{"compound": "LiCo2Ni6Ga9As2", "space_group": "P2/m", "method": "PBEsol", "net spin moment [μ_B/atom]": 0.0}
{"compound": "CuV3O9", "space_group": "P-6c2", "method": "HSE06", "computed band gap [eV]": 2.2}
{"compound": "Sc3SeS", "space_group": "P4/nmm", "method": "r²SCAN+D4", "V/N [Å3/atom]": 20}
{"compound": "K12SiTe3F10", "space_group": "Im-3m", "method": "G0W0 with the Bethe-Salpeter equation (from r²SCAN)", "computed optical energy gap from BSE on top of G0W0 [eV]": 4.24, "lowest direct excitonic transition energy from G₀W₀ and the Bethe–Salpeter equation [eV]": 4.24, "computed exciton binding energy included in the optical gap [eV]": 0.61}
{"compound": "SiOS", "space_group": "C2", "system": "(001) facet", "method": "r2SCAN", "E_vac − E_VBM [eV]": 6.6}
{"compound": "LiBiO3 (lithium bismuthate)", "space_group": "Pccn", "method": "r²SCAN+rVV10", "V/N [Å3/atom]": 12}
{"compound": "La3TiO6", "space_group": "Cmc21", "system": "(221) surface", "method": "r²SCAN+U+rVV10", "γ_surf [J m⁻²]": 0.9}
{"compound": "SrLaPt2", "space_group": "Amm2", "method": "r2SCAN", "heat of formation [eV atom⁻¹]": -1.1}
{"compound": "CuTe (copper(II) telluride)", "space_group": "P3m1", "method": "r²SCAN+rVV10", "net spin moment [μ_B/atom]": 0.0}
{"compound": "BaMgGeO4", "space_group": "P63", "method": "r2SCAN", "bulk modulus B0 [GPa]": 69}
{"compound": "LaIr2Al9", "space_group": "P6/mmm", "method": "r2SCAN", "shear modulus [GPa]": 50, "Young's modulus (Y) [GPa]": 129}
{"compound": "Ta2W2Co2PbSn", "space_group": "Pmm2", "method": "r2SCAN", "remark": "the magnetic order is undecided", "net spin moment [μ_B/atom]": 0.0}
{"compound": "2H-WSeS", "space_group": "P63mc", "method": "r²SCAN+rVV10", "bulk modulus B0 [GPa]": 57}
{"compound": "LiOH·H2O", "space_group": "Ama2", "method": "r²SCAN+rVV10", "net spin moment [μ_B/atom]": 0.0}
{"compound": "LiV3O4", "space_group": "Cmmm", "method": "r2SCAN", "computed band gap [eV]": 0.0}
{"compound": "Sc4GeSi2Te", "space_group": "Cmcm", "method": "r²SCAN+rVV10", "net spin moment [μ_B/atom]": 0.0}
{"compound": "Li2Sr4(O2)5", "space_group": "P21/c", "method": "r2SCAN", "hole self-trapping energy [eV]": 1.47, "energy of the self-trapped hole level above the valence band maximum [eV]": 3.06}
{"compound": "Cs2Na10Pt13Cu10", "space_group": "C2/m", "method": "r2SCAN", "net spin moment [μ_B/atom]": 0.0}
{"compound": "BaGeAs2", "space_group": "I-42d", "method": "HSE06", "computed band gap [eV]": 0.6}
{"compound": "Co2Ni3P3", "space_group": "I4/mmm", "method": "r2SCAN", "heat of formation [eV atom⁻¹]": -0.5}
{"compound": "CsGe4BSe10", "space_group": "I-4", "method": "r²SCAN+rVV10", "V/N [Å3/atom]": 35}
{"compound": "Ca4GeSeS4", "space_group": "P21/m", "method": "HSE06", "computed band gap [eV]": 1.1}
{"compound": "Li2AuGeTe4", "space_group": "I-42m", "method": "r²SCAN+rVV10", "density ρ [g/cm³]": 5.61, "energy relative to competing phases [meV/atom]": 117, "cohesive energy of the solid [eV atom⁻¹]": 3.01, "total density of states (TDOS) at EF [per eV per atom]": 0.64}
{"compound": "RhTe2 (rhodium ditelluride)", "space_group": "C2/m", "method": "r²SCAN+rVV10", "heat of formation [eV atom⁻¹]": -0.5}